We ran r2SCAN on La<sub>4</sub>NiPd<sub>3</sub> (space group Pmm2, No. 25) and found that its states at the Fermi level per eV per atom of its element (La 5d) is 0.87, its states at the Fermi level per eV per atom of its element (La 4f) is 0.085, its states at the Fermi level per eV per atom of its element (Ni 3d) is 0.26 and its states at the Fermi level per eV per atom of its element (Pd 4d) is 0.097.

When C<sub>12</sub>H<sub>12</sub>HgI<sub>2</sub>N<sub>2</sub> (space group P-1, No. 2) is calculated with r²SCAN+rVV10, the formation energy is -0.1 eV per atom.

We ran r2SCAN on Ca2In8Bi (space group P4/mmm) and found that its interband ε2 (3 eV) is 9.1 and its interband ε2 (5 eV) is 3.1.

When AuMg<sub>2</sub>SnSr (space group I4mm, No. 107) is calculated with r2SCAN, the plasma frequency is 4.65 eV, the rms Fermi velocity is 7.23 ×10⁵ m/s, the resistivity times mean free path is 17.5 ×10⁻¹⁶ Ω m², the lowest plasma frequency is 3.91 eV, the highest plasma frequency is 5.84 eV and the resistivity times mean free path along best axis is 13.0 ×10⁻¹⁶ Ω m².

We ran r²SCAN+U on F<sub>4</sub>PuRb (space group Pnma, No. 62) and found that its nearest neighbours (Pu–F) is 2.29 Å and its nearest neighbours (Rb–F) is 2.71 Å.

When AgCa<sub>2</sub>Sb (space group Fm-3m, No. 225) is calculated with r²SCAN+rVV10, the interband ε2 (3 eV) is 14 and the interband ε2 (5 eV) is 3.9.

When AlV<sub>2</sub>W<sub>2</sub> (space group C2/m, No. 12) is calculated with r2SCAN, the volume is 15 Å³ per atom.

We ran r2SCAN on CoCu<sub>2</sub>S<sub>8</sub>Sn<sub>3</sub> (space group R-3m, No. 166) and found that its magnetisation is 0.043 T and its spin polarisation at Fermi level is 100 %.

We ran r2SCAN on Sc<sub>6</sub>Si<sub>5</sub> (space group Ibam, No. 72) and found that its states at the Fermi level per eV per atom of its element (Sc 3d) is 0.67 and its states at the Fermi level per eV per atom of its element (Si 3p) is 0.22.

When Hf<sub>2</sub>MnPt (space group P4/mmm, No. 123) is calculated with r2SCAN, the reflectance (450 nm) is 46 %, the reflectance (550 nm) is 52 %, the reflectance (633 nm) is 55 % and the reflectance (650 nm) is 55 %.

When AgZn<sub>3</sub>Zr<sub>4</sub> (space group P4/mmm, No. 123) is calculated with r2SCAN, the mean Bader charge (Zr) is 1.14 e, the mean Bader charge (Ag) is -1.32 e and the mean Bader charge (Zn) is -1.08 e.

We ran r2SCAN on BaMg2Sn2 (space group P4/nmm) and found that its mean Bader basin volume (Ba) is 30.1 Å³, its mean Bader basin volume (Mg) is 8.5 Å³ and its mean Bader basin volume (Sn) is 49.9 Å³.

When Ag<sub>2</sub>GaMg (space group P4/mmm, No. 123) is calculated with r2SCAN, the field gradient Vzz (Ga) is 2.87 ×10²¹ V/m², the field gradient's asymmetry (Ga) is 0.00, the quadrupole coupling size (Ga) is 11.9 MHz and the highest NQR line (Ga) is 5.93 MHz.

We ran r2SCAN on Co<sub>5</sub>Fe<sub>3</sub> (space group R-3m, No. 166) and found that its reflectance (450 nm) is 49 %, its reflectance (550 nm) is 49 %, its reflectance (633 nm) is 54 % and its reflectance (650 nm) is 55 %.

When BrO<sub>2</sub>U (space group Cmcm, No. 63) is calculated with HSE06, the computed band gap is 3.0 eV.

We ran r2SCAN on MgRh2B2 (space group Fddd) and found that its computed band gap is 0.0 eV.